Calculated properties

unsupported 8-cation-layer Hf$_{0.5}$Zr$_{0.5}$O$_{2}$ (011) slab cleaved from the monoclinic P21/c phase, interleaved Hf and Zr planes, top and bottom surfaces each with 3 HCl adsorbed per 38 Å² cell
functional: r2SCAN+rVV10
remark: not checked against measurements; some molecules are loosely bound and turn easily; sensitive to the arrangement of H
expansion (+) or contraction (−) of the 1–2 cation layer spacing relative to bulk (numbering starts at the face with the higher vacuum level): 0.6 %
expansion (+) or contraction (−) of the 2–3 cation layer spacing relative to bulk (numbering starts at the face with the higher vacuum level): -0.8 %
expansion (+) or contraction (−) of the 3–4 cation layer spacing relative to bulk (numbering starts at the face with the higher vacuum level): 1.8 %
expansion (+) or contraction (−) of the 4–5 cation layer spacing relative to bulk (numbering starts at the face with the higher vacuum level): -0.3 %
expansion (+) or contraction (−) of the 5–6 cation layer spacing relative to bulk (numbering starts at the face with the higher vacuum level): 2.7 %
expansion (+) or contraction (−) of the 6–7 cation layer spacing relative to bulk (numbering starts at the face with the higher vacuum level): -2.4 %

Pca2_1 HfO$_{2}$ (010) slab in vacuum (6 cation layers), polar axis along c, 2 NH$_{3}$ adsorbed on each surface per 26 Å² cell
functional: r2SCAN+rVV10
remark: not checked against measurements
surface relaxation of the metal-layer spacing d_1,2 compared with the bulk crystal (first layer outermost, mean of both surfaces): -2.6 %
surface relaxation of the metal-layer spacing d_3,4 compared with the bulk crystal (first layer outermost, mean of both surfaces): -0.6 %